At the r2SCAN level, monoclinic Ni4VP16 (C2/c) shows a Fermi-level density of states of 0.31 per eV per atom. At the r2SCAN level, trigonal VLiTeO6 (P-31c) shows a volume per atom of 11.4 A^3/atom. According to r2SCAN, monoclinic Cd2SO6H2 (C2/c) has a hydrostatic pressure coefficient of the energy gap of 37.5 meV/GPa, a calculated derivative of the band gap with respect to ln V of -2.72 eV, a calculated dE_g^dir/d ln V of -2.85 eV and a bulk modulus of 72.5 GPa. According to r2SCAN, Eu2Ge (Pnma) has an incompressibility of 34 GPa.